One impact of a neutral 25 eV Ar atom on amorphous SiO₂ with 4.1 Si-CH₃ per nm² (impinging along the normal, 0.1 Å off the middle of the widest gap between top atoms, lateral distances 1.83 Å to O sitting 1.7 Å below the top and 1.53 Å to O sitting 2.5 Å below the top, 0 K slab, depths referenced to the host's top atom (positive below, negative above)) was studied in r²SCAN molecular dynamics (remark: the total energy wasn't well conserved; one trajectory, not a mean; a learned potential made the glass), where its instantaneous projectile kinetic energy (t = 1.2 fs) equals 25.03 eV, its instantaneous projectile kinetic energy (t = 7.1 fs) equals 24.96 eV, its instantaneous projectile kinetic energy (t = 13 fs) equals 24.65 eV, its instantaneous projectile kinetic energy (t = 19 fs) equals 23.77 eV, its instantaneous projectile kinetic energy (t = 25.2 fs) equals 21.77 eV and its instantaneous projectile kinetic energy (t = 31.7 fs) equals 18.66 eV.